Compound & Space group & Method & Result \\
\hline
Cd$_{8}$Si$_{8}$Sb$_{15}$As & C2 & HSEsol & density 5.43 g/cm³; energy above competing phases 63 meV/atom \\
6H-perovskite LiBa$_{3}$Ir$_{2}$O$_{9}$ & - & DFT-r2SCAN & density 7.58 g/cm³; energy above competing phases -36 meV/atom; cohesive energy 5.15 eV/atom \\
LaPdTl & P$\bar{6}$2m & DFT-r2SCAN & density 10.11 g/cm³; energy above competing phases -33 meV/atom; cohesive energy 4.12 eV/atom; states at Fermi level 0.71 per eV per atom \\
Sc6Pd7Al16 & Fm-3m & DFT-r2SCAN & density 5.03 g/cm³; energy above competing phases 6 meV/atom; cohesive energy 4.57 eV/atom; states at Fermi level 0.49 per eV per atom \\